Calculated properties

- Th4C3O (Pm-3m): r²SCAN ΔE_f -1.09 eV per atom